1. Re_5 adsorbed on TMS-functionalized α-cristobalite SiO2(101) (2.4 O-TMS and 2.4 OH groups per nm²), most favorable lying-down configuration: r²SCAN+rVV10 (remark: a lower flat form between the capping groups may have been missed; the flat form may be barely stable, or a saddle; the flat form isn't level) shortest Re-Re distance within the cluster 2.25 Å, shortest distance to a surface H atom 2.04 Å, net Bader charge on the cluster 0.05 e, net Hirshfeld spin moment on the cluster 1.0 μB, adhesion energy against the free cluster frozen in this shape (positive if bound) 1.32 eV
2. a 3-atom Re cluster on monolayer MoSe2, lowest flat-lying form: r²SCAN+rVV10 shortest Re-Re distance within the cluster 2.28 Å, shortest distance to a surface Se atom 2.48 Å, net Bader charge on the cluster 0.55 e, net Hirshfeld spin moment on the cluster 4.2 μB, adhesion energy against the free cluster frozen in this shape (positive if bound) 2.94 eV